Simulation summary

1. bilayer of GaSe-type GaInSe2 (Se-Ga-In-Se from the bottom) on SnSe2 in AbC CaaC stacking, stacking notation starts at the bottom, capitals mark anions, common in-plane lattice imposed on the layers: optB86b-vdW (remark: not checked against measurements; sensitive to the choice of valence shells) energy relative to AbC AbbA stacking 93.97 meV per unit cell, vdW gap d<sub>vdW</sub> (atomic plane to atomic plane) 3.805 Å
2. a bilayer of GaSe-type Ga2SeTe (Te-Ga-Ga-Se from the bottom) on SnSe2 in AbC CaaC stacking, sites lettered from the bottom, anions in capitals, strained to a common lattice: HSE06-D3(BJ) on r²SCAN+rVV10 geometries (remark: not checked against measurements; sensitive to the layer spacing, which this method didn't relax) energy relative to AbC AbbA stacking 146.76 meV per unit cell
3. parallel bilayer of GaSe-type AlSe on PtSe2 midway between AbC AbbA and AbC BccB stacking, stacking notation starts at the bottom, capitals mark anions, common in-plane lattice imposed on the layers: rev-vdW-DF2 (remark: not checked against measurements; sensitive to the choice of valence shells) energy relative to AbC AbbA stacking 18.46 meV per unit cell, vdW gap d<sub>vdW</sub> (atomic plane to atomic plane) 3.246 Å
4. a parallel bilayer of GaSe-type AlS on HfS2 in AbC BccB stacking, sites lettered from the bottom, anions in capitals, strained to a common lattice: HSE06-D3(BJ) on r²SCAN+rVV10 geometries (remark: not checked against measurements; sensitive to the layer spacing, which this method didn't relax) energy relative to AbC AbbA stacking 17.16 meV per unit cell